DFT results

mercury beryllium telluride (Hg2BeTe3) [Cc] by r²SCAN+rVV10 -> average volume per atom 30 Å³ per atom
yttrium iron antimonide (Y6FeSb2) [P-62m] by r²SCAN+rVV10 -> largest atom-resolved magnetic moment 2.73 μ_B, saturation magnetic polarisation J_s 0.03 T, magnitude of the spin polarisation P at the Fermi energy 6 %, energy of the lowest non-ferromagnetic order relative to the ferromagnetic state 56 meV per magnetic atom
barium platinum arsenide (BaPt4As6) [C2/c] by r2SCAN -> formation energy E_f of the most favorable swap defect between two different elements 3.42 eV
Pb3TeO6(100) [C2/c] by r²SCAN+rVV10 (remark: may be polar) -> specific surface energy 1.0 J m-2
Gd3Ga5O12 garnet by r2SCAN (remark: the magnetic order is undecided) -> largest atom-resolved magnetic moment 6.88 μ_B, saturation magnetic polarisation J_s 0.00 T, energy of the lowest non-ferromagnetic order relative to the ferromagnetic state -1 meV per magnetic atom
Zr6FeGa2 [P-62m] by r2SCAN -> ΔH_f -0.3 eV per atom
rock-salt RbI [Fm-3m], (210) surface by r2SCAN -> specific surface energy 0.1 J m-2
TbBiTe3 [R3m] by r²SCAN+rVV10 -> average volume per atom 35 Å³ per atom
LuThNi10 intermetallic [Pmmm] by r2SCAN -> average volume per atom 13 Å³ per atom
strontium calcium vanadium oxide (Sr3CaV12O32) [C2/m] by r²SCAN+U -> ΔH_f -2.6 eV per atom
Cd3BeSe4 [I-42m], (102) surface by r2SCAN -> specific surface energy 0.4 J m-2
LaPt2Zn4 intermetallic [P4_2/mnm], (201)-oriented surface by r2SCAN -> specific surface energy 1.2 J m-2
gadolinium copper oxide (GdCuO2) [R-3m] by r²SCAN+U+rVV10, with faces that a learned potential relaxed and DFT didn't -> energy of formation of a 5 nm nanocrystal based on surface slabs optimised with an ML potential instead of DFT -2.432 eV per atom
scandium iron germanide (ScFeGe) [P-62m], (11-21)-oriented surface by BEEF-vdW, on RPBE's structures -> BEEF-vdW hydrogen adsorption energy E_ads -0.86 eV, BEEF-vdW nitrogen adsorption energy E_ads -1.38 eV, BEEF-vdW adsorption energy difference (H minus N) 0.52 eV
tantalum aluminum carbide (Ta5Al3C) [P6_3/mcm], (21-30)-oriented surface by r2SCAN -> work function φ 4.6 eV
strontium aluminum oxide (Sr12Al14O33) [I-4], magnesium in an interstitial position (Mg_i) by r²SCAN, against HSE06's band edges -> donor depth below E_c 0.43 eV, energy separation between the deepest defect level and the nearest band edge 1.21 eV